GaAlO3 [Cc], (010) surface, 8.4 Å film
functional: r²SCAN
surface energy per unit area: 1.2 J m-2

(010) orthorhombic NiGe surface [Pnma], film thickness 3.5 Å
functional: vdW-DF-cx
workfunction: 4.9 eV

Cu3Au-type Ni3Pt
functional: MEAM (force field)
bulk modulus: 207 GPa

(11-20) CoCu3Al2 surface [R-3m], film thickness 3.9 Å
functional: GGA-PBEsol
DOS near EF (about ±0.2 eV): 0.847 states/eV per atom
highest spin moment of any atom: 1.151 Bohr magnetons

(010) In2GaP3 surface [Imm2], film thickness 18.2 Å
functional: rVV10
electron affinity: 4.3 eV

InNbS2Se2 [Pm]
functional: optB88-vdW
theoretical bandgap energy: 0.0 eV

ordered Ge0.9Si0.1 [I-4m2], Al_Ge (site 2 of 5), sublattice concentration 1/27
functional: optB88-vdW
theoretical highest occupied to lowest unoccupied eigenvalue gap: 0.000 eV

face-centered cubic Cu, C_i^×, calculated in a cell of 27 atoms
functional: PBE+U
DOS near EF (about ±0.4 eV): 0.266 states/eV per atom

Cr5Te5S3 [Cm]
functional: HSE06
total magnetic moment per atom: 1.1 Bohr magnetons per atom

NiAgAl2 [C2/m], (010) surface, 4.3 Å film
functional: GGA-PBE
workfunction: 4.4 eV

Ru3Sb [Pm-3m], Ru_Sb^×, calculated in a cell of 32 atoms
functional: r²SCAN
DOS near EF (about ±0.4 eV): 1.317 states/eV per atom

NiPtAs4 [P21/c]
functional: GGA-PBEsol
bulk modulus: 142 GPa

CsCdBr3 [P63/mmc], (10-10) surface, 13.2 Å film
functional: GGA-PBEsol
valence band maximum below the vacuum level: 5.7 eV

delta-MoN [P63mc], V_Mo^× (site 2 of 2), calculated in a cell of 32 atoms
functional: GGA-PBE
avg. 1NN radial relaxation around the defect (+ outward, − inward): 0.003 Å
maximum atomic displacement in the host lattice: 0.129 Å

SnGeHf2O8 [Cmm2], V_Hf^× (site 2 of 2), calculated in a cell of 24 atoms
functional: GGA-PBE
remark: doubtful
net magnetic moment of the simulation cell (spin only): 3.997 Bohr magnetons

Mg3Au [P63/mmc], (0001) surface, 17.2 Å film
functional: LDA+SOC
workfunction: 3.5 eV